Computed values

Crystal & Space group & Theory & Remark & Result \\
\hline
Mg$_{4}$Te$_{3}$S & Cm & SCAN+rVV10 & - & harmonic average of the effective mass of holes over crystal directions 0.544 m_e; mixing enthalpy with respect to P63mc MgTe and P63mc MgS 41.61 meV per atom \\
MgCdZn$_{2}$Se$_{4}$ & R3m & r²SCAN+D3(BJ) & - & harmonic average of the effective mass of holes over crystal directions 0.411 m_e \\
lithium platinate & C2/m & DFT-r2SCAN & doubtful: two programs disagree under PBEsol & harmonic average of the effective mass of holes over crystal directions 2.182 m_e \\
IrSbP & P2$_{1}$/c & r²SCAN+SOC & doubtful & harmonic average of the effective mass of holes over crystal directions 0.274 m_e \\
Zn$_{2}$SeTe & P3m1 & DFT-r2SCAN & - & harmonic average of the effective mass of holes over crystal directions 0.277 m_e \\
ZrSn$_{2}$SSe$_{5}$ & P3m1 & rVV10 & doubtful: the gap is so narrow that the bands may be inverted & harmonic average of the effective mass of holes over crystal directions 0.528 m_e \\
RbSnSb & R3m & MVS & - & harmonic average of the effective mass of holes over crystal directions 0.359 m_e \\
Cs$_{2}$AgRhCl$_{6}$ & Fm-3m & DFT-PBEsol & - & harmonic average of the effective mass of holes over crystal directions 2.795 m_e; G$_{H}$ 15.21 GPa; isotropic Young's modulus in the Voigt–Reuss–Hill (VRH) scheme 40.29 GPa; second-order elastic constant C$_{11}$ 57.63 GPa; second-order elastic constant C$_{12}$ 28.51 GPa \\
Sr$_{2}$ZnO$_{2}$Cl$_{2}$ & C2/m & HLE16 & - & harmonic average of the effective mass of holes over crystal directions 3.270 m_e \\
monoclinic CsInI2 & C2/c, monoclinic & DFT-r2SCAN & - & harmonic average of the effective mass of holes over crystal directions 0.725 m_e \\
Ga$_{2}$Al$_{3}$As$_{4}$P & R3m & DFT-r2SCAN & - & harmonic average of the effective mass of holes over crystal directions 0.227 m_e \\
BaGaAlSe$_{4}$ & P4/nbm & DFT-r2SCAN & - & harmonic average of the effective mass of holes over crystal directions 0.658 m_e; maximum phonon frequency at Γ (simulation cell) 396.9 cm-1 \\
TlIn$_{4}$Br$_{5}$ & Immm & DFT-r2SCAN & doubtful & harmonic average of the effective mass of holes over crystal directions 0.342 m_e \\
Mg$_{2}$AlGa$_{3}$O$_{8}$ & R-3m & v2-sregTM & - & harmonic average of the effective mass of holes over crystal directions 1.438 m_e \\
InCuHfSe3 & Cmcm & DFT-PBEsol & doubtful: the gap is so narrow that the bands may be inverted & harmonic average of the effective mass of holes over crystal directions 0.172 m_e \\
Mg3BN3 & P4/mmm & DFT-r2SCAN & doubtful & harmonic average of the effective mass of holes over crystal directions 0.821 m_e \\
MgNa2SnSSe3 & Cm & DFT-HSE06 & doubtful & harmonic average of the effective mass of holes over crystal directions 1.106 m_e \\
Ba$_{2}$CdO$_{3}$ & Immm & TASK & - & harmonic average of the effective mass of holes over crystal directions 1.340 m_e \\
K$_{2}$Ta$_{2}$SeS$_{3}$ & P3m1 & WC & - & harmonic average of the effective mass of holes over crystal directions 0.478 m_e \\
Zn4TaNbN6 & Cm & GAM & - & harmonic average of the effective mass of holes over crystal directions 1.737 m_e \\
Mg$_{2}$CdZnS$_{4}$ & R3m & r²SCAN+D3(BJ) & - & harmonic average of the effective mass of holes over crystal directions 1.188 m_e \\
KSeBiS & Cm & DFT (LDA) & doubtful & harmonic average of the effective mass of holes over crystal directions 0.380 m_e \\
BaSrSn & F-43m & GLLB-SC & - & harmonic average of the effective mass of holes over crystal directions 0.653 m_e \\
CaZn$_{4}$SeTe$_{4}$ & Imm2 & DFT-PBEsol & - & harmonic average of the effective mass of holes over crystal directions 0.610 m_e \\